First-principles data

## Be substituting for W in amorphous WN, site-averaged
RPBE on r2SCAN geometries results
remark: not checked against measurements; a learned potential made the glass; some hops differ from the host atom's; only 2 sites gave a value; sites were chosen for an easy hop of the host's atom
binding energy to a neighbouring W vacancy (positive if they attract): 0.29 eV

## Bi substituting for W in amorphous W2N, site-averaged
RPBE on r2SCAN geometries results
remark: not checked against measurements; a learned potential made the glass; sites were chosen for an easy hop of the host's atom
binding energy to a neighbouring W vacancy (positive if they attract): 1.11 eV

## Ru substituting for W in amorphous W39Si23N38, site-averaged
r2SCAN results
remark: not checked against measurements; a learned potential made the glass; some hops differ from the host atom's; sites were chosen for an easy hop of the host's atom
binding energy to a neighbouring W vacancy (positive if they attract): -0.06 eV
activation energy of the vacancy hop relative to W's own (barrier difference less binding): -0.19 eV

## Si substituting for W in amorphous WSi2, site-averaged
r2SCAN results
remark: not checked against measurements; a learned potential made the glass; some hops differ from the host atom's; the glass settled further at some sites; sites were chosen for an easy hop of the host's atom
binding energy to a neighbouring W vacancy (positive if they attract): 0.75 eV
activation energy of the vacancy hop relative to W's own (barrier difference less binding): -1.76 eV

## Hf substituting for W in amorphous W2N, site-averaged
RPBE on r2SCAN geometries results
remark: not checked against measurements; a learned potential made the glass; sites were chosen for an easy hop of the host's atom
binding energy to a neighbouring W vacancy (positive if they attract): 0.32 eV
activation energy of the vacancy hop relative to W's own (barrier difference less binding): -1.32 eV

## Sn on W's site in amorphous W2N, mean over sites
PBEsol on r2SCAN geometries results
remark: not checked against measurements; a learned potential made the glass; sites were chosen for an easy hop of the host's atom
binding energy to a neighbouring W vacancy (positive if they attract): 0.57 eV

## Ir substituting for W in amorphous Ru46W28N26, site-averaged
RPBE on r2SCAN geometries results
remark: not checked against measurements; a learned potential made the glass; only 2 sites gave a value; sites were chosen for an easy hop of the host's atom
binding energy to a neighbouring W vacancy (positive if they attract): -0.09 eV

## Hf substituting for W in amorphous WN, site-averaged
r2SCAN results
remark: not checked against measurements; a learned potential made the glass; sites were chosen for an easy hop of the host's atom
binding energy to a neighbouring W vacancy (positive if they attract): -0.04 eV
barrier to hop into a neighbouring W vacancy: 0.67 eV
activation energy of the vacancy hop relative to W's own (barrier difference less binding): -0.50 eV

## Ti substituting for W in amorphous WSi2, site-averaged
PBEsol on r2SCAN geometries results
remark: not checked against measurements; a learned potential made the glass; sites were chosen for an easy hop of the host's atom
binding energy to a neighbouring W vacancy (positive if they attract): -0.19 eV
barrier to hop into a neighbouring W vacancy: 1.37 eV
activation energy of the vacancy hop relative to W's own (barrier difference less binding): -0.79 eV

## Mg on W's site in amorphous W2N, mean over sites
PBEsol on r2SCAN geometries results
remark: not checked against measurements; a learned potential made the glass; only 2 sites gave a value; sites were chosen for an easy hop of the host's atom
binding energy to a neighbouring W vacancy (positive if they attract): 0.08 eV
barrier to hop into a neighbouring W vacancy: 0.64 eV
activation energy of the vacancy hop relative to W's own (barrier difference less binding): -1.65 eV

## Ti substituting for W in amorphous W2C, site-averaged
r2SCAN results
remark: not checked against measurements; a learned potential made the glass; sites were chosen for an easy hop of the host's atom
binding energy to a neighbouring W vacancy (positive if they attract): -0.06 eV
barrier to hop into a neighbouring W vacancy: 0.54 eV
activation energy of the vacancy hop relative to W's own (barrier difference less binding): -0.39 eV

## B substituting for W in amorphous WN, site-averaged
RPBE on r2SCAN geometries results
remark: not checked against measurements; a learned potential made the glass; some hops differ from the host atom's; sites were chosen for an easy hop of the host's atom
binding energy to a neighbouring W vacancy (positive if they attract): 0.37 eV